Compound & Symmetry & Case & Theory & Remark & Result \\
\hline
tetragonal Ba$_{3}$Ni$_{2}$O$_{6}$ & I4/mmm & (101) face, film 7.6 angstroms in thickness & MACE-MPA-0 (machine-learned potential) & - & γ$_{surf}$ 0.64 J/m2 \\
rhombohedral Rh$_{3}$Ti$_{4}$ & R$\bar{3}$ & point defect Ti$_{Rh}^{0}$, in the rhodium-rich limit, using a cell of 28 atoms & DFT (LDA) & doubtful: it includes the strain energy of another functional's geometry & defect formation enthalpy ΔH$_{f}$ 2.08 eV \\
monoclinic Cu$_{2}$O$_{10}$P$_{2}$U & C2/m & - & TM & - & maximum spin magnetic moment on a single atom 0.670 μB \\
monoclinic C$_{2}$N$_{3}$Ta$_{5}$ & Cm & point defect v$_{Ta}^{0}$ (site 1 of 5), periodic cell with 30 atoms & DFT-r2SCAN & - & average outward displacement of the defect's nearest neighbors 0.161 Å; maximum host-atom displacement 0.204 Å \\
tetragonal MoPt$_{5}$V$_{4}$ & P4/mmm & (110) face, film 7.6 angstroms in thickness & vdW-DF-C09 & - & density of states within about 0.2 eV of the Fermi energy 1.197 states/eV per atom \\
ordered Zr$_{0.5}$Ti$_{0.5}$S$_{2}$ & - & point defect Hf$_{Zr}$ in a sheet, 1 out of 6 & DFT-PBEsol & - & electron affinity (EA) 5.71 eV \\
TaMo2C & P63/mmc & (11-20) surface, 7.5 Å film & optB88-vdW & doubtful: it includes the strain energy of another functional's geometry & γ$_{surf}$ 2.83 J/m2 \\
Sc4PdAg3 & P4/mmm & (110) surface, 7.1 Å film & DFT-r2SCAN & - & work function 3.50 eV \\
orthorhombic KMgSiTe$_{4}$Tl & I222 & point defect Ga$_{Mg}$, 1 out of 4 & DFT-r2SCAN & - & lattice parameter a 7.059 Å; unit-cell parameter b 8.542 Å; unit-cell edge length c 8.633 Å; mean dopant-site bond length (CN = 4) 2.790 Å; relative change in volume per atom -0.557 % \\
rhombohedral MgPb$_{2}$S$_{5}$Sn$_{2}$ & R3m & (11$\bar{2}$0) face, film 4.0 angstroms in thickness & DFT-HSE06 & - & avg. NN distance r$_{NN}$ 2.579 Å; film thickness (nucleus to nucleus) 2.287 Å; shortest interatomic distance d$_{min}$ 2.484 Å \\
NbMo2Se4Te2 & - & Cr substituting for Mo (next to 6 Se) in a sheet, 1 in 6 & r²SCAN+rVV10 & doubtful: the cells may differ in a second way, such as a distortion that only some of them made, so their differences needn't come from the stated change & work function 5.36 eV \\
orthorhombic Co$_{3}$GeNiSi & Pmn2$_{1}$ & (100) face, film 3.7 angstroms in thickness & DFT-PBEsol & - & avg. NN distance r$_{NN}$ 2.366 Å; film thickness (nucleus to nucleus) 2.255 Å; shortest interatomic distance d$_{min}$ 2.259 Å \\